Simulation summary

Crystal; Space group; System; Method; Result
Nb2GaN; P63/mmc; -; PET-OMAD-S (machine-learned potential); "elastic stiffness c44 133.3 GPa; isotropic Poisson ratio (VRH) 0.309; vL (polycrystal) 5.942 km s⁻¹; aggregate shear-wave velocity VS 3.124 km s⁻¹; Debye characteristic temperature from elastic data 433.8 K"
Ni6Zn2C; P4/mmm; N substituting for C, 1 in 4; HSE06 hybrid DFT; electronic DOS in a window of about ±0.4 eV centered on the Fermi energy 0.285 states/eV per atom